Calculated properties

[PBEsol] rhombohedral C2SiTi (R3m, no. 160): E_f = -0.08 eV per atom
[MACE-MPA-0 (machine-learned potential)] rhombohedral InO3Sc (R3c, no. 161) (remark: without LO-TO splitting): highest-frequency Γ mode without LO–TO splitting = 606 cm-1
[rVV10] Si2CGe (Cm), -1.5% biaxial strain in the (001) plane, other dimensions held: mean NN distance = 1.967 Å, minimum first-shell coordination distance d_min of Si = 1.778 Å, longest Si bond length in the first coordination shell = 2.518 Å
[revPBE] rhombohedral BInSb2 (R3m, no. 160): density of states N(E) averaged over approximately EF ± 0.2 eV = 0.200 states/eV per atom, average band velocity magnitude at EF = 4.388 10⁵ m/s
[rev-vdW-DF2] wurtzite CdSe (P6_3mc, no. 186), +1% uniaxial strain along [0001]: frequency of the lowest Γ-point optical mode (negative values denote imaginary frequencies) = 38.70 cm-1
[r²SCAN+rVV10] monoclinic AlLaS8Ta2 (Cm, no. 8): hole effective mass (harmonic mean over directions) = 1.812 m_0
[PBEsol] monoclinic KS2Sb (C2/c, no. 15), +1.12% shear strain between [001] and [010]: hole effective mass (harmonic mean over directions) = 0.810 m_0, strain energy per atom = 0.072 meV atom⁻¹, shearing stress = 0.072 GPa
[LDA] monoclinic ordered CoNiSi0.5Ge1.5 (Pm, no. 6), -3% uniaxial strain along [010]: density of states N(E) averaged over approximately EF ± 0.2 eV = 0.377 states/eV per atom, strain energy per atom = 1.927 meV atom⁻¹, σ_uniaxial (tensile > 0) = -1.900 GPa
[SevenNet-l3i5 (machine-learned potential)] rhombohedral CoOTeZn (R3m, no. 160) (remark: without LO-TO splitting): highest-frequency Γ mode without LO–TO splitting = 333 cm-1
[GFN1-xTB (tight binding)] WZ InP, +4.5% shear strain between [11-20] and [1-100]: strain energy per atom = 4.388 meV atom⁻¹, shearing stress = 1.178 GPa
[LDA] rhombohedral BBr3Ca3N2 (R32, no. 155), +3% biaxial strain in the (0001) plane, other dimensions held: calculated energy band gap = 3.18 eV
[PBEsol] MgO, 2D sheet: conduction band minimum below the vacuum level = 1.98 eV
[SCAN] rock-salt InN (Fm-3m): isotropic Poisson ratio (VRH) = 0.261, polycrystalline longitudinal sound velocity = 6.368 km/s, transverse sound velocity vt of the polycrystalline aggregate = 3.623 km/s, Debye temperature from elastic wave velocities = 516.4 K [experimental value: InN (P63mc): Debye temperature 674 K (300 K)]
[optB88-vdW] Zr2TiPtSi4 (Pm), -2% biaxial strain in the (001) plane: calculated energy band gap = 0.00 eV
[PBE] La9Y2Fe4In9 (Cmmm): lattice constant a = 15.14 Å, unit cell dimension b = 22.33 Å, unit-cell parameter c = 3.814 Å
[r2SCAN] rock-salt PbSe (Fm-3m, no. 225), -0.8% biaxial strain in the (001) plane: hole effective mass (harmonic mean over directions) = 0.129 m_0, strain energy per atom = 1.737 meV atom⁻¹, average in-plane stress (tensile positive) = -1.164 GPa [experimental value: unstrained PbSe (Fm-3m): hole mass 0.34 m_e (weighted average)]
[PBEsol] FeIrPd2 (Fm-3m): density of states N(E) averaged over approximately EF ± 0.2 eV = 1.441 states/eV per atom, average band velocity magnitude at EF = 2.403 10⁵ m/s, spin polarization P close to the Fermi level = -0.47 %, largest atomic spin magnetic moment = 3.018 Bohr magnetons
[optB88-vdW] monoclinic MoNbS2Se2 (Pm, no. 6): calculated energy band gap = 0.00 eV
[MACE-MPA-0 (machine-learned potential)] rhombohedral BiFeO3 (R3c, no. 161), -0.75% biaxial strain in the (0001) plane: strain energy per atom = 1.394 meV atom⁻¹, average in-plane stress (tensile positive) = -2.238 GPa
[PBEsol] orthorhombic BaHfO6PbZr (Pmm2, no. 25): me* = 0.57 m_0
[PBEsol] hexagonal S2Se2TaW (P-6m2, no. 187): density of states N(E) averaged over approximately EF ± 0.2 eV = 0.458 states/eV per atom
[RPBE] ReTe2, 2D sheet: vacuum work function = 3.82 eV
[PBE+U] hexagonal Eu2PdSi3 (P6/mmm, no. 191): E_f = -0.68 eV per atom
[vdW-DF-C09] monoclinic AlBSb2 (C2/m, no. 12): average volume per atom = 22.6 Å³ per atom
[PBE+D3(BJ)] hexagonal CdPbSe2 (P-6m2, no. 187): lattice constant a = 4.327 Å, unit-cell parameter c = 16.58 Å, ρ_calc = 5.900 g/cm^3, mean NN distance = 2.707 Å
[PBEsol] orthorhombic HfNbO4 (P2_12_12, no. 18): density of states N(E) averaged over approximately EF ± 0.4 eV = 0.484 states/eV per atom
[PBEsol] tetragonal BaIn2 (P4/nmm, no. 129), -4.5% uniaxial strain along [110] (remark: doubtful): strain energy per atom = 9.545 meV atom⁻¹
[mBJ] rhombohedral O3ScY (R3c, no. 161): me* = 2.18 m_0
[PET-MAD-S 1.6 (machine-learned potential)] ZrTiN2 (P-6m2): average volume per atom = 10.8 Å³ per atom
[PET-OMAD-S (machine-learned potential)] tetragonal PtRu (P4/mmm, no. 123), +1.6% biaxial strain in the (001) plane: frequency of the lowest Γ-point optical mode (negative values denote imaginary frequencies) = 158.1 cm-1
[rSCAN] tetragonal AgCuNi (I4mm, no. 107), at 3 GPa: calculated energy band gap = 0.00 eV
[PBE] tetragonal ordered Mg0.2Cd0.8Ag (P4/mmm, no. 123), -1% biaxial strain in the (110) plane: calculated energy band gap = 0.00 eV